We ran DFT-HSE06 on Mn₃Rb₂O₄ (P1̄) (remark: not the ground state) and found that its lattice parameter along the a axis is 6.009 Å, its cell length b is 6.683 Å and its c-axis length is 8.533 Å.

We ran DFT-r2SCAN on Se substituting for S (site 2 of 3) in MgCd4S5 (I-4m2) (1 in 15) and found that its lattice parameter along the a axis is 4.142 Å, its c-axis length is 29.19 Å, its average nearest-neighbor distance at the 4-coordinate dopant site is 2.635 Å and its volumetric strain based on volume per atom is 0.872 %.

When a Rh-on-Ge substitution (RhGe) in GaMnGe (P4/nmm) (1/8 substitution) is calculated with DFT-r2SCAN, the lattice parameter along the a axis is 4.068 Å, the c-axis length is 5.862 Å, the average nearest-neighbor distance at the 9-coordinate dopant site is 2.597 Å and the volumetric strain based on volume per atom is 1.409 %.

We ran DFT-r2SCAN on beta-ditantalum nitride and found that its lattice parameter along the a axis is 5.288 Å and its c-axis length is 4.936 Å. In the lab, it shows a = 5.255, c = 4.919 Å (trigonal).

When a Hf-on-Ca substitution (HfCa) in CaGe₂O₅ (P1̄) (1/4 substitution) is calculated with DFT-HSE06, the lattice parameter along the a axis is 5.358 Å, the cell length b is 5.782 Å, the c-axis length is 6.862 Å, the average nearest-neighbor distance at the 8-coordinate dopant site is 2.299 Å and the volumetric strain based on volume per atom is 1.596 %.

When a vanadium-on-Si substitution in yttrium disilicide (YSi₂) (P6/mmm) (1/24 substitution) is calculated with DFT-r2SCAN, the lattice parameter along the a axis is 4.082 Å, the c-axis length is 3.991 Å, the average nearest-neighbor distance at the 3-coordinate dopant site is 2.365 Å and the volumetric strain based on volume per atom is 0.580 %.

When TaCoNiSi3 (R3m) is calculated with DFT-r2SCAN, the lattice parameter along the a axis is 3.858 Å and the c-axis length is 19.38 Å.

We ran r2SCAN+rVV10 on a vanadium-on-Zr substitution in ZrHf₂S₃Se₃ (R3) (1/4 substitution) and found that its lattice parameter along the a axis is 6.367 Å, its c-axis length is 18.12 Å, its average nearest-neighbor distance at the 6-coordinate dopant site is 2.494 Å and its volumetric strain based on volume per atom is -1.530 %.

When an O-on-N substitution (ON) (next to 3 Ca, 2 Hf and 1 Ta) in TaHfCa₂N₄ (P2/m) (1/16 substitution) is calculated with DFT-r2SCAN, the lattice parameter along the a axis is 5.587 Å, the cell length b is 3.213 Å, the c-axis length is 5.852 Å, the average nearest-neighbor distance at the 6-coordinate dopant site is 2.369 Å and the volumetric strain based on volume per atom is -0.067 %.

We ran r2SCAN+D3(BJ) on a Sb-on-Te substitution (SbTe) (site 2 of 3) in ordered MoS₀.₅Se₀.₇₅Te₀.₇₅ (P1) (1/6 substitution) and found that its lattice parameter along the a axis is 3.324 Å, its cell length b is 5.786 Å, its c-axis length is 13.83 Å, its average nearest-neighbor distance at the 3-coordinate dopant site is 2.762 Å and its volumetric strain based on volume per atom is -0.853 %.

We ran DFT-r2SCAN on Na substituting for Hf in Hf2TiInC (P2/m) (1 in 12) and found that its lattice parameter along the a axis is 4.250 Å, its cell length b is 4.524 Å, its c-axis length is 4.490 Å, its average nearest-neighbor distance at the 2-coordinate dopant site is 2.310 Å and its volumetric strain based on volume per atom is 0.268 %.

When Y3Mn2Ge7 (P2/m) is calculated with DFT-r2SCAN, the lattice parameter along the a axis is 4.233 Å, the cell length b is 4.243 Å and the c-axis length is 12.68 Å.

When CaCs₂I₄ (I4/mmm) is calculated with DFT-r2SCAN, the lattice parameter along the a axis is 6.130 Å and the c-axis length is 19.30 Å.

When a Si-on-Ge substitution (SiGe) (site 3 of 5) in ZnTi₄Ge₇ (I4̄m2) (with 7.14% silicon) is calculated with DFT-r2SCAN, the lattice parameter along the a axis is 3.648 Å, the c-axis length is 28.44 Å, the average nearest-neighbor distance at the 8-coordinate dopant site is 2.650 Å and the volumetric strain based on volume per atom is -0.707 %.

We ran DFT-r2SCAN on Cr₃Ag₃Rb₆Se₂Cl₁₆ (P1) (well-separated dopants) (remark: doubtful) and found that its lattice parameter along the a axis is 7.062 Å, its cell length b is 7.157 Å, its c-axis length is 17.89 Å and its closest separation of the Se atom pair is 4.740 Å.

When hcp titanium is calculated with DFT-PBEsol, the lattice parameter along the a axis is 2.896 Å, the c-axis length is 4.578 Å, the mass density is 4.779 g/cm3, the mean nearest-neighbor separation is 2.835 Å and the average distance from Ti to its 12 nearest neighbors is 2.866 Å. Measurements on it find a = 2.95, c = 4.72 Å and a density of 4.51 g/cm³ (hex).

When V substituting for Ir in Sr4IrO6 (R-3c) (1 in 4) is calculated with DFT-r2SCAN, the lattice parameter along the a axis is 9.718 Å, the c-axis length is 11.87 Å, the average nearest-neighbor distance at the 6-coordinate dopant site is 1.914 Å and the volumetric strain based on volume per atom is -0.474 %.

When Pt₃YP (I4mm) is calculated with DFT-r2SCAN, the lattice parameter along the a axis is 3.983 Å and the c-axis length is 10.92 Å.

We ran DFT-r2SCAN on Ag substituting for Al in CuAlTe2 (I-42d) (10% Ag) and found that its lattice parameter along the a axis is 6.045 Å, its c-axis length is 12.02 Å, its average nearest-neighbor distance at the 4-coordinate dopant site is 2.731 Å and its volumetric strain based on volume per atom is 0.211 %.

When a La-on-Nb substitution (LaNb) in β-niobium subcarbide (with 5.56% lanthanum) is calculated with DFT-r2SCAN, the lattice parameter along the a axis is 5.497 Å, the c-axis length is 4.996 Å, the average nearest-neighbor distance at the 3-coordinate dopant site is 2.476 Å and the volumetric strain based on volume per atom is 3.281 %.

When Al₂MoNb₂ (P1̄) is calculated with DFT-r2SCAN, the lattice parameter along the a axis is 2.818 Å, the cell length b is 4.505 Å, the c-axis length is 7.026 Å, the mass density is 6.794 g/cm3, the mean nearest-neighbor separation is 2.683 Å and the average distance from Nb to its 14 nearest neighbors is 2.959 Å.

We ran DFT-r2SCAN on Sc at a substitutional site (ScFe) in hcp iron (P6₃/mmc) (1/36 substitution) and found that its lattice parameter along the a axis is 2.551 Å, its c-axis length is 4.404 Å, its average nearest-neighbor distance at the 12-coordinate dopant site is 2.681 Å and its volumetric strain based on volume per atom is 25.84 %.

When Bi substituting for Ge (next to 4 Si) in SiGe (Imm2) (1 in 16) is calculated with DFT-r2SCAN, the lattice parameter along the a axis is 7.907 Å, the cell length b is 7.903 Å, the c-axis length is 11.15 Å, the average nearest-neighbor distance at the 4-coordinate dopant site is 2.643 Å and the volumetric strain based on volume per atom is 2.126 %.

When Al₃CuZr₃Si₂ (P31m) is calculated with DFT-r2SCAN, the lattice parameter along the a axis is 6.739 Å and the c-axis length is 3.791 Å.

When Mg3Zr (P4/mmm) is calculated with DFT-r2SCAN, the lattice parameter along the a axis is 3.183 Å and the c-axis length is 8.770 Å.

When an Os-on-Ru substitution (OsRu) in RuMg₂H₄ (Cmcm) (1/8 substitution) is calculated with DFT-r2SCAN, the lattice parameter along the a axis is 6.982 Å, the cell length b is 8.363 Å, the c-axis length is 4.793 Å, the average nearest-neighbor distance at the 4-coordinate dopant site is 1.681 Å and the volumetric strain based on volume per atom is 0.220 %.

When Ti6MoCu (I4/mmm) is calculated with DFT-r2SCAN, the lattice parameter along the a axis is 4.321 Å, the c-axis length is 13.77 Å, the mass density is 5.772 g/cm3, the mean nearest-neighbor separation is 2.707 Å and the shortest interatomic contact is 2.672 Å.

We ran DFT-r2SCAN on Zr2Ti3Si4 (P21/c) and found that its lattice parameter along the a axis is 6.825 Å, its cell length b is 6.817 Å and its c-axis length is 6.637 Å.

When a Cu-on-Pt substitution (CuPt) in Pt₂CaO₄ (P4₂/mmc) (1/8 substitution) is calculated with DFT-r2SCAN, the lattice parameter along the a axis is 5.734 Å, the c-axis length is 5.616 Å, the average nearest-neighbor distance at the 4-coordinate dopant site is 1.867 Å and the volumetric strain based on volume per atom is 0.016 %.

When Sn₅Mg₃O₈ (P4mm) is calculated with r2SCAN+rVV10, the lattice parameter along the a axis is 5.459 Å and the c-axis length is 8.896 Å.

We ran DFT-r2SCAN on a Cd-on-Ga substitution (CdGa) (site 3 of 3) in ordered Ga₀.₃₇₅Al₀.₆₂₅P₀.₆₂₅As₀.₃₇₅ (Cm) (1/6 substitution) and found that its lattice parameter along the a axis is 25.95 Å, its cell length b is 3.907 Å, its c-axis length is 6.832 Å, its average nearest-neighbor distance at the 4-coordinate dopant site is 2.563 Å and its volumetric strain based on volume per atom is 1.170 %.

When an Ir-on-W substitution (IrW) in scheelite strontium tungstate (I4₁/a) (1/4 substitution) is calculated with DFT-r2SCAN, the lattice parameter along the a axis is 5.447 Å, the c-axis length is 11.97 Å, the average nearest-neighbor distance at the 4-coordinate dopant site is 1.820 Å and the volumetric strain based on volume per atom is 0.350 %.